First-principles data

LaYIr₂Zn (No. 59), at p = 6 GPa | r2SCAN meta-GGA | density of states within about 0.4 eV of the Fermi energy: 0.516 states/eV per atom
C3H6CrN2O6 (P21/m), -1.5% biaxial strain in the (001) plane | rVV10 (remark: doubtful: the cell isn't fully relaxed) | atomic volume: 10 Å³ per atom
TaTi₃P₄ (No. 5), at p = 4 GPa | r2SCAN meta-GGA | unit-cell parameter a: 4.645 Å | lattice parameter b: 11.29 Å | unit-cell parameter c: 4.644 Å | ρ_calc: 6.113 g/cc | mean nearest-neighbour distance: 2.476 Å | shortest P nearest-neighbour distance: 2.474 Å
In7GaAs4P4 (Pm) | PET-OMat-S (machine-learned potential) (remark: without LO-TO splitting) | highest optical phonon frequency at Γ: 314 1/cm
HfZrTi2Cu4Si8 (I4mm), +4.5% shear strain between [110] and [001] | r2SCAN meta-GGA | theoretical E_g: 0.0 eV
Ta₄CoNi (No. 66) | PET-OMat-S (machine-learned potential) | polycrystalline shear modulus in the Voigt-Reuss-Hill approximation: 72.06 GPa | E_Hill: 193.9 GPa | Γ-point frequency of the computational cell's topmost phonon branch: 318.9 1/cm | relative energy E_rel (reference: Cmme ordering): -3.085 meV atom⁻¹ | Hill-averaged Poisson ratio: 0.345 | isotropic aggregate V_P: 4.516 km/s
Mn₂CoZnC (No. 123) | SCAN (remark: doubtful) | atomic volume: 12 Å³ per atom
RbBrF₂ (No. 166) | SCAN | direction-averaged hole mass m_h (harmonic mean): 2.717 m_e
β-silver aluminate, under uniaxial strain of +1.5% in the [010] direction | r2SCAN meta-GGA | longest Al bond length in the first coordination shell: 1.765 Å | mean transverse normal strain: -0.603 %
MgCu₇O₈ (No. 8) | DFT (PBEsol) | theoretical E_g: 0.0 eV
Hf4ZnGaN2 (P-6m2) | r2SCAN meta-GGA | unit-cell parameter a: 3.207 Å | unit-cell parameter c: 13.78 Å | ρ_calc: 11.86 g/cc | mean nearest-neighbour distance: 2.390 Å | shortest N nearest-neighbour distance: 2.223 Å | longest N bond length in the first coordination shell: 2.240 Å
ZrSi₃C₄ (No. 38), cell parameters taken from TiSi₃C₄ | r2SCAN meta-GGA | mean nearest-neighbour distance: 1.880 Å | mean bond length between the Zr site and its 4 nearest neighbours: 2.068 Å
Al2Ga2N2PAs (Amm2), Amm2 order with 50% unlike pairs | r2SCAN meta-GGA | ρ_calc: 4.357 g/cc | mean nearest-neighbour distance: 2.078 Å | unit-cell parameter a: 7.048 Å | lattice parameter b: 7.098 Å | unit-cell parameter c: 9.973 Å
SrTiV₂O₈ (No. 12) | DFT (PBEsol) | ΔE_f: -2.7 eV atom⁻¹
silver tricyanomethanide (No. 46) | rev-vdW-DF2 (remark: doubtful) | direction-averaged hole mass m_h (harmonic mean): 2.675 m_e
Ag₂Bi₂O₂SSe (No. 99) | r2SCAN+D3(BJ) | effective mass of electrons: 0.24 m_e